First-principles data

PBE+D3(BJ) gives neutral Se on the Te site (next to 3 In) in ordered In0.75Ga0.25Te0.5Se0.5 (P3m1) (simulation box of 32 atoms) a mean radial shift ⟨Δr⟩ of the defect's first neighbours (negative if inward) of -0.053 Å and a maximum displacement of a host atom from its unrelaxed position of 0.053 Å.